Q: What does scalar-relativistic LDA give for a free pair of neutral zinc and arsenic atoms (lowest state found, E(AB) − E(A) − E(B)) (remark: not checked against measurements)?
A: The interaction energy (0.6 Å apart) is 861.5 eV, the interaction energy (0.7 Å apart) is 502.9 eV, the interaction energy (0.8 Å apart) is 292.6 eV, the interaction energy (0.9 Å apart) is 168.7 eV, the interaction energy (1 Å apart) is 100.5 eV and the interaction energy (1.1 Å apart) is 61.75 eV.

Q: What does scalar-relativistic LDA give for an isolated pair of neutral He and Zr atoms (lowest electronic state found, relative to the separate atoms) (remark: not checked against measurements)?
A: The interaction energy (1.3 Å apart) is 4.827 eV, the interaction energy (1.4 Å apart) is 2.850 eV, the interaction energy (1.5 Å apart) is 1.616 eV, the interaction energy (1.6 Å apart) is 0.873 eV, the interaction energy (1.8 Å apart) is 0.143 eV and the interaction energy (2 Å apart) is -0.046 eV.

Q: What does scalar-relativistic Hartree-Fock give for a free pair of neutral magnesium and strontium atoms (lowest state found, E(AB) − E(A) − E(B)) (remark: not checked against measurements)?
A: The interaction energy (0.2 Å apart) is 8677.1 eV, the interaction energy (0.25 Å apart) is 5420.0 eV, the interaction energy (0.3 Å apart) is 3539.1 eV, the interaction energy (0.35 Å apart) is 2417.3 eV, the interaction energy (0.4 Å apart) is 1724.7 eV and the interaction energy (0.45 Å apart) is 1276.6 eV.

Task: estimate the scalar-relativistic r2SCAN result for an isolated pair of neutral Nb and Ba atoms (lowest electronic state found, relative to the separate atoms) (remark: not checked against measurements).
Answer: interaction energy (0.8 Å apart) 643.1 eV, interaction energy (0.9 Å apart) 410.9 eV, interaction energy (1 Å apart) 271.0 eV, interaction energy (1.1 Å apart) 180.5 eV, interaction energy (1.2 Å apart) 120.7 eV and interaction energy (1.3 Å apart) 80.88 eV

Task: estimate the scalar-relativistic PBE0 result for a homonuclear pair of neutral phosphorus atoms in isolation (lowest state found, E(AB) − E(A) − E(B)) (remark: not checked against measurements).
Answer: interaction energy (0.125 Å apart) 11333.9 eV, interaction energy (0.15 Å apart) 8300.0 eV, interaction energy (0.2 Å apart) 4818.1 eV, interaction energy (0.25 Å apart) 3028.2 eV, interaction energy (0.3 Å apart) 2040.4 eV and interaction energy (0.35 Å apart) 1464.0 eV

Task: estimate the scalar-relativistic PBE0 result for a free pair of neutral zinc and technetium atoms (lowest state found, E(AB) − E(A) − E(B)) (remark: not checked against measurements).
Answer: interaction energy (1.3 Å apart) 35.92 eV, interaction energy (1.4 Å apart) 23.74 eV, interaction energy (1.5 Å apart) 15.35 eV, interaction energy (1.6 Å apart) 9.772 eV, interaction energy (1.8 Å apart) 3.730 eV and interaction energy (2 Å apart) 1.242 eV

Q: What does scalar-relativistic r2SCAN give for an isolated pair of neutral Xe and La atoms (lowest electronic state found, relative to the separate atoms) (remark: not checked against measurements)?
A: The interaction energy (0.35 Å apart) is 10744.0 eV, the interaction energy (0.4 Å apart) is 7417.2 eV, the interaction energy (0.45 Å apart) is 5297.5 eV, the interaction energy (0.5 Å apart) is 3818.2 eV, the interaction energy (0.6 Å apart) is 2089.1 eV and the interaction energy (0.7 Å apart) is 1272.3 eV.

Q: What does scalar-relativistic MP2 give for an isolated pair of neutral Fe and Cu atoms (lowest electronic state found, relative to the separate atoms) (remark: not checked against measurements)?
A: The interaction energy (0.25 Å apart) is 8053.8 eV, the interaction energy (0.3 Å apart) is 5209.9 eV, the interaction energy (0.35 Å apart) is 3559.7 eV, the interaction energy (0.4 Å apart) is 2485.8 eV, the interaction energy (0.45 Å apart) is 1701.9 eV and the interaction energy (0.5 Å apart) is 1187.8 eV.

Q: What does scalar-relativistic Hartree-Fock give for an isolated pair of neutral F and Tl atoms (lowest electronic state found, relative to the separate atoms) (remark: not checked against measurements; lacks spin-orbit coupling, which matters here)?
A: The interaction energy (1.5 Å apart) is 4.691 eV, the interaction energy (1.6 Å apart) is 1.136 eV and the interaction energy (1.8 Å apart) is -2.215 eV.

Task: estimate the scalar-relativistic CCSD(T) result for a free pair of neutral germanium and tantalum atoms (lowest state found, E(AB) − E(A) − E(B)) (remark: not checked against measurements; lacks spin-orbit coupling, which matters here).
Answer: interaction energy (1 Å apart) 176.2 eV, interaction energy (1.1 Å apart) 111.1 eV, interaction energy (1.2 Å apart) 70.58 eV, interaction energy (1.3 Å apart) 45.08 eV, interaction energy (1.4 Å apart) 28.87 eV and interaction energy (1.5 Å apart) 18.20 eV

Q: What does scalar-relativistic PBE0 give for a free pair of neutral boron and magnesium atoms (lowest state found, E(AB) − E(A) − E(B)) (remark: not checked against measurements)?
A: The interaction energy (0.07 Å apart) is 7904.3 eV, the interaction energy (0.1 Å apart) is 4723.3 eV, the interaction energy (0.125 Å apart) is 3321.4 eV, the interaction energy (0.15 Å apart) is 2444.9 eV, the interaction energy (0.2 Å apart) is 1467.6 eV and the interaction energy (0.25 Å apart) is 980.0 eV.

Task: estimate the scalar-relativistic r2SCAN result for an isolated pair of neutral Rh and Ag atoms (lowest electronic state found, relative to the separate atoms) (remark: not checked against measurements).
Answer: interaction energy (1.4 Å apart) 36.88 eV, interaction energy (1.5 Å apart) 23.30 eV, interaction energy (1.6 Å apart) 14.55 eV, interaction energy (1.8 Å apart) 5.061 eV, interaction energy (2 Å apart) 0.677 eV and interaction energy (2.2 Å apart) -1.119 eV

Task: estimate the scalar-relativistic Hartree-Fock result for an isolated pair of neutral Na and Ir atoms (lowest electronic state found, relative to the separate atoms) (remark: not checked against measurements).
Answer: interaction energy (0.6 Å apart) 684.8 eV, interaction energy (0.7 Å apart) 400.2 eV and interaction energy (0.8 Å apart) 246.3 eV

Q: What does scalar-relativistic Hartree-Fock give for an isolated pair of neutral N and Se atoms (lowest electronic state found, relative to the separate atoms) (remark: not checked against measurements)?
A: The interaction energy (1.5 Å apart) is 0.439 eV.

Task: estimate the scalar-relativistic Hartree-Fock result for a free pair of neutral sulfur and molybdenum atoms (lowest state found, E(AB) − E(A) − E(B)) (remark: not checked against measurements).
Answer: interaction energy (1.1 Å apart) 75.47 eV, interaction energy (1.2 Å apart) 48.91 eV, interaction energy (1.3 Å apart) 31.42 eV, interaction energy (1.4 Å apart) 20.05 eV, interaction energy (1.5 Å apart) 12.50 eV and interaction energy (1.6 Å apart) 7.422 eV

Q: What does scalar-relativistic PBE0 give for an isolated pair of neutral Cd and W atoms (lowest electronic state found, relative to the separate atoms) (remark: not checked against measurements)?
A: The interaction energy (0.4 Å apart) is 7924.6 eV, the interaction energy (0.45 Å apart) is 5466.8 eV, the interaction energy (0.5 Å apart) is 3872.9 eV, the interaction energy (0.6 Å apart) is 2098.7 eV, the interaction energy (0.7 Å apart) is 1202.0 eV and the interaction energy (0.8 Å apart) is 703.5 eV.